First-principles data

hexagonal CdPb₄S₅ (P-6m2, #187) / DFT-PBE (remark: doubtful: it includes the strain energy of another functional's geometry) / heat of formation -0.45 eV per atom
HfTiS4, sheet / DFT-PBE / hole conductivity effective mass (directional harmonic mean) 0.200 m0
orthorhombic MgSiN2 (Pna21), -3% biaxial strain in the (100) plane / SevenNet-0+D3(BJ) (machine-learned potential) / V/N 10.2 Å3/atom
tetragonal MgHg₄S₅ (I-4, #82) / r2SCAN+D4 / hole conductivity effective mass (directional harmonic mean) 0.207 m0
trigonal Mg₅ZnO₆ (P31m, #157) / DFT-PBE / lattice parameter a 5.719 Å / c-axis length 5.165 Å / ρ 3.211 g/cc / mean NN distance 1.988 Å / distance from magnesium to the closest atom in its first coordination shell 1.983 Å / maximum distance from Mg to its first-shell neighbors 2.003 Å
rhombohedral InPbTe (R-3m, #166), at 6 GPa / rev-vdW-DF2 / calculated electronic band gap 0.00 eV
MoSeTe (R3m) / PBE+D3(BJ) / softest optical mode frequency at q = 0 (negative if unstable) 138.5 1/cm
Sb₂AsPS₈, two-dimensional (2D) nanosheet / DFT-PBEsol / electron affinity (EA) 4.85 eV